First-principles data

Within DFT (r2SCAN), Be₂Cd₂ZnHgS₆ (No. 8) (under +0.75% shear between [100] and [010]) (remark: without LO-TO splitting) is found to have a highest optical phonon frequency at Γ of 605 cm⁻¹. Within DFT-LDA, Ta2WMo (P4/mmm) is found to have a calculated E_gap of 0.00 eV. Within DFT (r2SCAN), Al₄CO₄ (No. 36) ((001) biaxial strain, ε = +0.5%) is found to have a lowest zone-center optical phonon frequency (negative if imaginary) of 159.5 cm⁻¹, an ε_∞ (isotropic average) of 3.147 and a polarization-averaged long-wavelength refractive index of 1.774. As measured, unstrained Al4CO4 (orthorhombic) has a refractive index of 1.985 (at 589 nm, least principal value). Within hybrid DFT (HSE06), InGa6P4Sb3 (Cm) is found to have an average distance d_avg from Ga to the 4 nearest atoms of 2.501 angstrom. AlB3As4 (R3m) (at 16 GPa) was studied in GFN1-xTB (tight binding), where its DOS near E_F (about ±0.2 eV) equals 0.087 states/eV per atom. Cu₂SnS₃ (No. 9) (under uniaxial strain of -0.5% in the [001] direction) was studied in hybrid DFT (HSE06), where its calculated E_gap equals 0.54 eV. ZrVRu₂ (No. 123) was studied in DFT (r2SCAN), where its volumetric mass density equals 9.253 g/cm3, its ⟨d_NN⟩ equals 2.717 angstrom, its average distance d_avg from V to the 8 nearest atoms equals 2.717 angstrom and its average distance d_avg from Zr to the 8 nearest atoms equals 2.717 angstrom. Within DFT (PBEsol), CeFeGe₃ (No. 107) (remark: without LO-TO splitting) is found to have a highest optical phonon frequency at Γ of 333 cm⁻¹. Within DFT (PBEsol), AgTeF₆ (No. 225) ((111) biaxial strain, ε = +1.6%) (remark: without LO-TO splitting) is found to have a highest optical phonon frequency at Γ of 454 cm⁻¹. Within hybrid DFT (HSE06), TaNbN (No. 157) (remark: doubtful: it includes the strain energy of another functional's geometry) is found to have a formation energy per atom of -1.05 eV atom⁻¹. MgAg₂SiS₄ (No. 121) (fixed MgAg₂GeS₄ cell) was studied in B3PW91, where its calculated direct gap E_g,dir equals 2.975 eV. Within HISS, ErCu₄Zn (No. 216) (fixed ScCu₄Zn cell) is found to have a calculated E_gap of 0.00 eV.